MoP (P-6m2, hexagonal), freestanding (0001) thin film (t = 1.43 nm), 9 atomic layers, both faces Mo-terminated, 300 K, current along [11-20] by r2SCAN meta-GGA (remark: not checked against measurements) → ballistic conductance per unit width G/W 9.47 G₀/nm, ballistic conductance normalised to cross-sectional area 0.513 ×10¹⁵ S/m², bulk-normalized ballistic conductance per area 0.855, σ/σ_bulk in the constant relaxation time approximation with τ = τ_bulk 0.535
Rh (Fm-3m), free-standing 1.76 nm thick (111) film, 8 atomic layers, 300 K, current along [10-1] by r2SCAN meta-GGA (remark: not checked against measurements; the relaxation wasn't fully converged; magnetic here, unlike the bulk, perhaps spuriously; its moments are unsure; functionals differ widely on its moments) → Sharvin conductance per width GSh/W at a Fermi-level offset of -0.2 eV 44.1 G₀/nm, Sharvin conductance per width GSh/W at a Fermi-level offset of -0.1 eV 41.7 G₀/nm, Sharvin conductance per width GSh/W at a Fermi-level offset of +0.1 eV 41.1 G₀/nm, Sharvin conductance per width GSh/W at a Fermi-level offset of +0.2 eV 40.6 G₀/nm
Mo (Im-3m), free-standing 0.63 nm thick (100) film, 4 atomic layers, with 10.1 H atoms/nm² adsorbed in an ordered layer on the top face, 300 K, current along [011] by r2SCAN meta-GGA (remark: not checked against measurements) → ballistic conductance per unit width G/W 8.39 G₀/nm, ballistic conductance normalised to cross-sectional area 1.03 ×10¹⁵ S/m², bulk-normalized ballistic conductance per area 0.895, σ/σ_bulk in the constant relaxation time approximation with τ = τ_bulk 0.485
Al3Sc (Pm-3m, cubic), freestanding (111) thin film (t = 0.71 nm), 3 atomic layers, 300 K, current along [1-21] by PBEsol on rescaled r²SCAN geometries (remark: not checked against measurements) → ballistic conductance per unit width G/W 3.03 G₀/nm, ballistic conductance normalised to cross-sectional area 0.332 ×10¹⁵ S/m², bulk-normalized ballistic conductance per area 0.587, σ/σ_bulk in the constant relaxation time approximation with τ = τ_bulk 0.269
WSi2 (I4/mmm, tetragonal), freestanding (101) thin film (t = 2.97 nm), 30 atomic layers, both faces Si-terminated and cut 0.99 Å above the next W layer, 300 K, current along [1-1-1] by PBEsol on rescaled r²SCAN geometries (remark: not checked against measurements) → ballistic conductance per unit width G/W 9.51 G₀/nm, ballistic conductance normalised to cross-sectional area 0.248 ×10¹⁵ S/m², bulk-normalized ballistic conductance per area 1.48, σ/σ_bulk in the constant relaxation time approximation with τ = τ_bulk 0.677
MoSi2 (I4/mmm, tetragonal), freestanding (101) thin film (t = 0.59 nm), 6 atomic layers, both faces Si-terminated and cut 0.99 Å above the next Mo layer, with 7.4 Cl atoms/nm² adsorbed in an ordered layer on the top face, 300 K, current along [010] by PBEsol on rescaled r²SCAN geometries (remark: not checked against measurements; the adsorbed atoms are so close that they probably repel and overlap) → ballistic conductance per unit width G/W 2.98 G₀/nm, ballistic conductance normalised to cross-sectional area 0.391 ×10¹⁵ S/m², bulk-normalized ballistic conductance per area 3.32, σ/σ_bulk in the constant relaxation time approximation with τ = τ_bulk 2.43, fraction of the adsorbate-free film's ballistic conductance along the same lattice direction 0.581
NiSi2 (Fm-3m, cubic), freestanding (111) thin film (t = 0.93 nm), 9 atomic layers, both faces Si-terminated and cut 0.78 Å above the next Ni layer, 300 K, current along [1-21] by RPBE on rescaled r²SCAN geometries (remark: not checked against measurements) → Sharvin conductance per width GSh/W at a Fermi-level offset of -0.2 eV 5.50 G₀/nm, Sharvin conductance per width GSh/W at a Fermi-level offset of -0.1 eV 5.63 G₀/nm, Sharvin conductance per width GSh/W at a Fermi-level offset of +0.1 eV 9.80 G₀/nm, Sharvin conductance per width GSh/W at a Fermi-level offset of +0.2 eV 9.70 G₀/nm
NbAs (I41md, tetragonal), freestanding (001) thin film (t = 2.36 nm), 16 atomic layers, unlike faces with the top one Nb-terminated, 300 K, current along the more conductive in-plane <100> axis by r2SCAN meta-GGA (remark: not checked against measurements; magnetic here, unlike the bulk, perhaps spuriously) → Sharvin conductance per width GSh/W at a Fermi-level offset of -0.2 eV 9.19 G₀/nm, Sharvin conductance per width GSh/W at a Fermi-level offset of -0.1 eV 8.02 G₀/nm, Sharvin conductance per width GSh/W at a Fermi-level offset of +0.1 eV 5.02 G₀/nm, Sharvin conductance per width GSh/W at a Fermi-level offset of +0.2 eV 5.57 G₀/nm
Au (Fm-3m, cubic), freestanding (110) thin film (t = 1.17 nm), 8 atomic layers, 300 K, current along [001] by PBEsol on rescaled r²SCAN geometries (remark: not checked against measurements) → Sharvin conductance per width GSh/W at a Fermi-level offset of -0.2 eV 11.3 G₀/nm, Sharvin conductance per width GSh/W at a Fermi-level offset of -0.1 eV 11.3 G₀/nm, Sharvin conductance per width GSh/W at a Fermi-level offset of +0.1 eV 10.8 G₀/nm, Sharvin conductance per width GSh/W at a Fermi-level offset of +0.2 eV 11.2 G₀/nm
TiAl (P4/mmm, tetragonal), freestanding (111) thin film (t = 0.69 nm), indices of the four-atom cell, 3 atomic layers, 300 K, current along [11-2] by RPBE on rescaled r²SCAN geometries (remark: not checked against measurements; functionals differ widely on its moments) → ballistic conductance per unit width G/W 4.92 G₀/nm, ballistic conductance normalised to cross-sectional area 0.544 ×10¹⁵ S/m², bulk-normalized ballistic conductance per area 0.681, σ/σ_bulk in the constant relaxation time approximation with τ = τ_bulk 0.482, relative contribution of the majority spin channel to the total ballistic conductance 56 %
ZrN (Fm-3m, cubic), freestanding (100) thin film (t = 0.92 nm), 4 atomic layers, 300 K, current along [001] by PBEsol on rescaled r²SCAN geometries (remark: not checked against measurements) → Sharvin conductance per width GSh/W at a Fermi-level offset of -0.2 eV 10.0 G₀/nm, Sharvin conductance per width GSh/W at a Fermi-level offset of -0.1 eV 11.0 G₀/nm, Sharvin conductance per width GSh/W at a Fermi-level offset of +0.1 eV 11.9 G₀/nm, Sharvin conductance per width GSh/W at a Fermi-level offset of +0.2 eV 12.5 G₀/nm
Co (Fm-3m, cubic), freestanding (100) thin film (t = 1.21 nm), 7 atomic layers, 300 K, current along [001] by RPBE on rescaled PBEsol geometries (remark: not checked against measurements) → Sharvin conductance per width GSh/W at a Fermi-level offset of -0.2 eV 22.3 G₀/nm, Sharvin conductance per width GSh/W at a Fermi-level offset of -0.1 eV 22.3 G₀/nm, Sharvin conductance per width GSh/W at a Fermi-level offset of +0.1 eV 22.2 G₀/nm, Sharvin conductance per width GSh/W at a Fermi-level offset of +0.2 eV 22.7 G₀/nm
Cu (Fm-3m, cubic), freestanding (110) thin film (t = 1.39 nm), 11 atomic layers, 300 K, current along [001] by RPBE on rescaled r²SCAN geometries (remark: not checked against measurements) → ballistic conductance per unit width G/W 16.7 G₀/nm, ballistic conductance normalised to cross-sectional area 0.905 ×10¹⁵ S/m², bulk-normalized ballistic conductance per area 0.861, σ/σ_bulk in the constant relaxation time approximation with τ = τ_bulk 0.772
TiN (Fm-3m, cubic), freestanding (100) thin film (t = 4.02 nm), 19 atomic layers, 300 K, current along [001] by RPBE on rescaled r²SCAN geometries (remark: not checked against measurements) → Sharvin conductance per width GSh/W at a Fermi-level offset of -0.2 eV 52.9 G₀/nm, Sharvin conductance per width GSh/W at a Fermi-level offset of -0.1 eV 55.1 G₀/nm, Sharvin conductance per width GSh/W at a Fermi-level offset of +0.1 eV 57.8 G₀/nm, Sharvin conductance per width GSh/W at a Fermi-level offset of +0.2 eV 60.6 G₀/nm
RuAl (Pm-3m, cubic), freestanding (111) thin film (t = 0.78 nm), 9 atomic layers, both faces Al-terminated, with 6.5 Cl atoms/nm² adsorbed in an ordered layer on the top face, 300 K, current along [1-21] by RPBE on rescaled r²SCAN geometries (remark: not checked against measurements) → ballistic conductance per unit width G/W 5.08 G₀/nm, ballistic conductance normalised to cross-sectional area 0.502 ×10¹⁵ S/m², bulk-normalized ballistic conductance per area 0.377, σ/σ_bulk in the constant relaxation time approximation with τ = τ_bulk 0.211, fraction of the adsorbate-free film's ballistic conductance along the same lattice direction 0.973
PtAl (P213, cubic), freestanding (110) thin film (t = 1.03 nm), 18 atomic layers, both faces Al-terminated and cut 0.65 Å above the next Al/Pt layer, 300 K, current along [001] by RPBE on rescaled r²SCAN geometries (remark: not checked against measurements) → Sharvin conductance per width GSh/W at a Fermi-level offset of -0.2 eV 5.85 G₀/nm, Sharvin conductance per width GSh/W at a Fermi-level offset of -0.1 eV 5.46 G₀/nm, Sharvin conductance per width GSh/W at a Fermi-level offset of +0.1 eV 4.88 G₀/nm, Sharvin conductance per width GSh/W at a Fermi-level offset of +0.2 eV 4.90 G₀/nm
Ir (Fm-3m, cubic), freestanding (110) thin film (t = 1.09 nm), 8 atomic layers, with 9.5 N atoms/nm² adsorbed in an ordered layer on the top face, 300 K, current along [1-10] by PBEsol on rescaled r²SCAN geometries (remark: not checked against measurements) → Sharvin conductance per width GSh/W at a Fermi-level offset of -0.2 eV 20.3 G₀/nm, Sharvin conductance per width GSh/W at a Fermi-level offset of -0.1 eV 19.8 G₀/nm, Sharvin conductance per width GSh/W at a Fermi-level offset of +0.1 eV 20.2 G₀/nm, Sharvin conductance per width GSh/W at a Fermi-level offset of +0.2 eV 19.4 G₀/nm
NiAl (Pm-3m, cubic), freestanding (110) thin film (t = 1.21 nm), 6 atomic layers, with 8.6 N atoms/nm² adsorbed in an ordered layer on the top face, 300 K, current along [001] by r2SCAN meta-GGA (remark: not checked against measurements; the adsorbed layer is unstable against desorbing as molecules) → Sharvin conductance per width GSh/W at a Fermi-level offset of -0.2 eV 12.0 G₀/nm, Sharvin conductance per width GSh/W at a Fermi-level offset of -0.1 eV 12.5 G₀/nm, Sharvin conductance per width GSh/W at a Fermi-level offset of +0.1 eV 11.6 G₀/nm, Sharvin conductance per width GSh/W at a Fermi-level offset of +0.2 eV 11.3 G₀/nm
CuAl2 (I4/mcm, tetragonal), freestanding (110) thin film (t = 0.57 nm), 5 atomic layers, both faces Al-terminated and cut 1.35 Å above the next Al layer, with 4.9 H atoms/nm² adsorbed in an ordered layer on the top face, 300 K, current along [001] by PBEsol on rescaled r²SCAN geometries (remark: not checked against measurements) → Sharvin conductance per width GSh/W at a Fermi-level offset of -0.2 eV 3.46 G₀/nm, Sharvin conductance per width GSh/W at a Fermi-level offset of -0.1 eV 4.68 G₀/nm, Sharvin conductance per width GSh/W at a Fermi-level offset of +0.1 eV 5.10 G₀/nm, Sharvin conductance per width GSh/W at a Fermi-level offset of +0.2 eV 4.46 G₀/nm
NiSi (Pnma), free-standing 1.17 nm thick (010) film, 7 atomic layers, with 3.5 O atoms/nm² adsorbed in an ordered layer on the top face, 300 K, current along [001] by RPBE on rescaled r²SCAN geometries (remark: not checked against measurements) → ballistic conductance per unit width G/W 5.05 G₀/nm, ballistic conductance normalised to cross-sectional area 0.330 ×10¹⁵ S/m², bulk-normalized ballistic conductance per area 0.674, σ/σ_bulk in the constant relaxation time approximation with τ = τ_bulk 0.341, fraction of the adsorbate-free film's ballistic conductance along the same lattice direction 0.743
Nb (Im-3m, cubic), freestanding (111) thin film (t = 0.48 nm), 5 atomic layers, 300 K, current along [1-21] by r2SCAN meta-GGA (remark: not checked against measurements) → ballistic conductance per unit width G/W 3.96 G₀/nm, ballistic conductance normalised to cross-sectional area 0.640 ×10¹⁵ S/m², bulk-normalized ballistic conductance per area 0.345, σ/σ_bulk in the constant relaxation time approximation with τ = τ_bulk 0.202
WC (P-6m2, hexagonal), freestanding (0001) thin film (t = 2.98 nm), 21 atomic layers, both faces W-terminated, 300 K, current along [11-20] by PBEsol + non-self-consistent spin-orbit coupling on rescaled r²SCAN geometries (remark: not checked against measurements) → Sharvin conductance per width GSh/W at a Fermi-level offset of -0.2 eV 15.7 G₀/nm, Sharvin conductance per width GSh/W at a Fermi-level offset of -0.1 eV 14.6 G₀/nm, Sharvin conductance per width GSh/W at a Fermi-level offset of +0.1 eV 11.4 G₀/nm, Sharvin conductance per width GSh/W at a Fermi-level offset of +0.2 eV 10.6 G₀/nm
CoSi (P213, cubic), freestanding (100) thin film (t = 1.75 nm), 32 atomic layers, both faces Co/Si-terminated and cut 0.87 Å above the next Co/Si layer, 300 K, current along the more conductive in-plane <100> axis by PBEsol on rescaled r²SCAN geometries (remark: not checked against measurements; functionals differ widely on its moments) → ballistic conductance per unit width G/W 5.69 G₀/nm, ballistic conductance normalised to cross-sectional area 0.251 ×10¹⁵ S/m², bulk-normalized ballistic conductance per area 3.32, σ/σ_bulk in the constant relaxation time approximation with τ = τ_bulk 2.84
Ta (Im-3m, cubic), freestanding (111) thin film (t = 0.67 nm), 7 atomic layers, 300 K, current along [10-1] by PBEsol + non-self-consistent spin-orbit coupling on rescaled r²SCAN geometries (remark: not checked against measurements; functionals differ widely on its moments) → ballistic conductance per unit width G/W 5.60 G₀/nm, ballistic conductance normalised to cross-sectional area 0.654 ×10¹⁵ S/m², bulk-normalized ballistic conductance per area 0.363, σ/σ_bulk in the constant relaxation time approximation with τ = τ_bulk 0.161